First-principles data

Within MACE-MPA-0 (machine-learned potential), rhombohedral CSi9 (space group R3m) (remark: without LO-TO splitting) is found to have a top zone-centre optical mode of 627 cm⁻¹.